Calculated properties

According to r2SCAN+U, Na2TlCrF8 (space group Cmmm) has an absolute value of the spin moment μ_S at the Cr site (SOC included) of 2.37 Bohr magnetons.